First-principles data

Formula; Space group; Method; Remark; Maximum zone-center phonon frequency (no LO-TO splitting) [cm-1]
Li2SrI4; No. 12; PET-OMat-S (machine-learned potential); without LO-TO splitting; 293